Calculated properties

## TaAuLi2Te4 [P222, orthorhombic]
the learned potential PET-MAD, at its own relaxed structure and not DFT's results
volume, as a learned potential alone relaxes it: 30.89 Å³ per atom
formation energy, as a learned potential alone relaxes it: -0.598 eV per atom
energy above rivals, as a learned potential alone relaxes it: 52 meV per atom

## NiMo3Ta3P2 [P-62m, hexagonal]
the learned potential PET-OMATPES, at its own relaxed structure and not DFT's results
volume, as a learned potential alone relaxes it: 14.87 Å³ per atom
formation energy, as a learned potential alone relaxes it: -0.432 eV per atom
energy above rivals, as a learned potential alone relaxes it: 133 meV per atom

## Al2MgLa [P-3m1, trigonal]
a learned potential, which relaxed it where DFT didn't results
volume, as a learned potential alone relaxes it: 25.09 Å³ per atom
formation energy, as a learned potential alone relaxes it: -0.209 eV per atom
energy above rivals, as a learned potential alone relaxes it: 194 meV per atom

## Al2CaO4 [C2/c, monoclinic]
the learned potential PET-MAD, at its own relaxed structure and not DFT's results
volume, as a learned potential alone relaxes it: 10.80 Å³ per atom
formation energy, as a learned potential alone relaxes it: -3.290 eV per atom
energy above rivals, as a learned potential alone relaxes it: 31 meV per atom

## Cs2GeI3Cl3 [R3m, rhombohedral]
the learned potential PET-MAD, at its own relaxed structure and not DFT's results
volume, as a learned potential alone relaxes it: 37.85 Å³ per atom
formation energy, as a learned potential alone relaxes it: -1.277 eV per atom
energy above rivals, as a learned potential alone relaxes it: 48 meV per atom

## Cr2Hg3O6 [R-3, rhombohedral]
a learned potential, which relaxed it where DFT didn't results
volume, as a learned potential alone relaxes it: 15.33 Å³ per atom
formation energy, as a learned potential alone relaxes it: -1.215 eV per atom
energy above rivals, as a learned potential alone relaxes it: 95 meV per atom

## OsMnCa2O6 [P21/c, monoclinic]
a learned potential, which relaxed it where DFT didn't results
volume, as a learned potential alone relaxes it: 11.31 Å³ per atom
formation energy, as a learned potential alone relaxes it: -2.287 eV per atom
energy above rivals, as a learned potential alone relaxes it: -3 meV per atom

## TaK3Se4 [Pnma, orthorhombic]
the learned potential PET-MAD, at its own relaxed structure and not DFT's results
volume, as a learned potential alone relaxes it: 32.81 Å³ per atom
formation energy, as a learned potential alone relaxes it: -1.361 eV per atom
energy above rivals, as a learned potential alone relaxes it: -174 meV per atom

## FeCuAsO5 [C2/c, monoclinic]
a learned potential, which relaxed it where DFT didn't results
volume, as a learned potential alone relaxes it: 11.65 Å³ per atom
formation energy, as a learned potential alone relaxes it: -1.374 eV per atom
energy above rivals, as a learned potential alone relaxes it: 44 meV per atom

## In2LiS3 [P3m1, trigonal]
a learned potential, which relaxed it where DFT didn't results
volume, as a learned potential alone relaxes it: 22.62 Å³ per atom
formation energy, as a learned potential alone relaxes it: -0.911 eV per atom
energy above rivals, as a learned potential alone relaxes it: 81 meV per atom

## Ba2Mg [I4/mmm]
the learned potential PET-MAD, at its own relaxed structure and not DFT's results
volume, as a learned potential alone relaxes it: 51.34 Å³ per atom
formation energy, as a learned potential alone relaxes it: 0.005 eV per atom
energy above rivals, as a learned potential alone relaxes it: 71 meV per atom

## FeMn2LiF8 [P-1, triclinic]
the learned potential PET-OMATPES, at its own relaxed structure and not DFT's results
volume, as a learned potential alone relaxes it: 10.91 Å³ per atom
formation energy, as a learned potential alone relaxes it: -2.854 eV per atom
energy above rivals, as a learned potential alone relaxes it: 24 meV per atom

## FeMgAs [P4/nmm, tetragonal]
a learned potential, which relaxed it where DFT didn't results
volume, as a learned potential alone relaxes it: 16.01 Å³ per atom
formation energy, as a learned potential alone relaxes it: -0.404 eV per atom
energy above rivals, as a learned potential alone relaxes it: 79 meV per atom

## Co2HfB2 [Fddd, orthorhombic]
the learned potential PET-OMATPES, at its own relaxed structure and not DFT's results
volume, as a learned potential alone relaxes it: 10.74 Å³ per atom
formation energy, as a learned potential alone relaxes it: -0.448 eV per atom
energy above rivals, as a learned potential alone relaxes it: 203 meV per atom

## SnHfN2 [P3m1, trigonal]
a learned potential, which relaxed it where DFT didn't results
volume, as a learned potential alone relaxes it: 16.36 Å³ per atom
formation energy, as a learned potential alone relaxes it: -0.703 eV per atom
energy above rivals, as a learned potential alone relaxes it: 347 meV per atom

## Cr3Ta3BP2 [P-62m, hexagonal]
the learned potential PET-OMATPES, at its own relaxed structure and not DFT's results
volume, as a learned potential alone relaxes it: 12.58 Å³ per atom
formation energy, as a learned potential alone relaxes it: -0.687 eV per atom
energy above rivals, as a learned potential alone relaxes it: 25 meV per atom

## Ir3Os3Hf2 [P63/mmc, hexagonal]
the learned potential PET-MAD, at its own relaxed structure and not DFT's results
volume, as a learned potential alone relaxes it: 15.36 Å³ per atom
formation energy, as a learned potential alone relaxes it: -0.435 eV per atom
energy above rivals, as a learned potential alone relaxes it: 185 meV per atom

## TaLi3S4 [Fdd2, orthorhombic]
a learned potential, which relaxed it where DFT didn't results
volume, as a learned potential alone relaxes it: 20.90 Å³ per atom
formation energy, as a learned potential alone relaxes it: -1.287 eV per atom
energy above rivals, as a learned potential alone relaxes it: 102 meV per atom

## CuGdNaI5 [Cc, monoclinic]
the learned potential PET-OMATPES, at its own relaxed structure and not DFT's results
volume, as a learned potential alone relaxes it: 41.48 Å³ per atom
formation energy, as a learned potential alone relaxes it: -1.205 eV per atom
energy above rivals, as a learned potential alone relaxes it: 56 meV per atom

## Cd5Sc6Li3Si4 [P-62m, hexagonal]
the learned potential PET-MAD, at its own relaxed structure and not DFT's results
volume, as a learned potential alone relaxes it: 18.92 Å³ per atom
formation energy, as a learned potential alone relaxes it: -0.471 eV per atom
energy above rivals, as a learned potential alone relaxes it: 101 meV per atom

## Hg3TlKSe4 [C2/m, monoclinic]
a learned potential, which relaxed it where DFT didn't results
volume, as a learned potential alone relaxes it: 28.02 Å³ per atom
formation energy, as a learned potential alone relaxes it: -0.492 eV per atom
energy above rivals, as a learned potential alone relaxes it: 21 meV per atom

## As4S7 [P-1, triclinic]
a learned potential, which relaxed it where DFT didn't results
volume, as a learned potential alone relaxes it: 24.06 Å³ per atom
formation energy, as a learned potential alone relaxes it: -0.081 eV per atom
energy above rivals, as a learned potential alone relaxes it: 86 meV per atom

## HfBTe3 [R-3]
a learned potential, which relaxed it where DFT didn't results
volume, as a learned potential alone relaxes it: 26.57 Å³ per atom
formation energy, as a learned potential alone relaxes it: -0.491 eV per atom
energy above rivals, as a learned potential alone relaxes it: 152 meV per atom

## Mn3NiMg2O8 [C2/m, monoclinic]
a learned potential, which relaxed it where DFT didn't results
volume, as a learned potential alone relaxes it: 10.41 Å³ per atom
formation energy, as a learned potential alone relaxes it: -2.184 eV per atom
energy above rivals, as a learned potential alone relaxes it: 44 meV per atom

## Mn5Na6S8 [C2, monoclinic]
a learned potential, which relaxed it where DFT didn't results
volume, as a learned potential alone relaxes it: 23.56 Å³ per atom
formation energy, as a learned potential alone relaxes it: -1.168 eV per atom
energy above rivals, as a learned potential alone relaxes it: 64 meV per atom

## CsSnI3 [Pnma]
a learned potential, which relaxed it where DFT didn't results
volume, as a learned potential alone relaxes it: 42.58 Å³ per atom
formation energy, as a learned potential alone relaxes it: -0.996 eV per atom
energy above rivals, as a learned potential alone relaxes it: 73 meV per atom

## K4PbO4 [P-1]
the learned potential PET-MAD, at its own relaxed structure and not DFT's results
volume, as a learned potential alone relaxes it: 20.85 Å³ per atom
formation energy, as a learned potential alone relaxes it: -1.422 eV per atom
energy above rivals, as a learned potential alone relaxes it: -58 meV per atom

## Nb6Hf3P [Cmcm, orthorhombic]
the learned potential PET-MAD, at its own relaxed structure and not DFT's results
volume, as a learned potential alone relaxes it: 18.66 Å³ per atom
formation energy, as a learned potential alone relaxes it: -0.319 eV per atom
energy above rivals, as a learned potential alone relaxes it: 27 meV per atom

## MnRhBi [P4/nmm]
the learned potential PET-OMATPES, at its own relaxed structure and not DFT's results
volume, as a learned potential alone relaxes it: 19.80 Å³ per atom
formation energy, as a learned potential alone relaxes it: -0.255 eV per atom
energy above rivals, as a learned potential alone relaxes it: 75 meV per atom

## Au4SrCs2 [Pbam, orthorhombic]
a learned potential, which relaxed it where DFT didn't results
volume, as a learned potential alone relaxes it: 36.37 Å³ per atom
formation energy, as a learned potential alone relaxes it: -0.159 eV per atom
energy above rivals, as a learned potential alone relaxes it: 229 meV per atom

## ReHg2O5H [P-1, triclinic]
the learned potential PET-MAD, at its own relaxed structure and not DFT's results
volume, as a learned potential alone relaxes it: 17.26 Å³ per atom
formation energy, as a learned potential alone relaxes it: -1.184 eV per atom
energy above rivals, as a learned potential alone relaxes it: 2 meV per atom

## K3WO3F3 [Pmmn]
a learned potential, which relaxed it where DFT didn't results
volume, as a learned potential alone relaxes it: 17.67 Å³ per atom
formation energy, as a learned potential alone relaxes it: -2.634 eV per atom
energy above rivals, as a learned potential alone relaxes it: 83 meV per atom